DFT results

With PET-OMat-S (machine-learned potential), we obtain for ordered Zn0.5Cd0.5S0.5Se0.5 (I212121) an energy of mixing from Cd2SSe and Zn2SSe in the P-4m2 structure of 6.181 meV/atom.